formula; space group; functional; Sn s character of the valence band edge [%]
cubic CsSnBr₃; Pm-3m; r2SCAN+rVV10; 39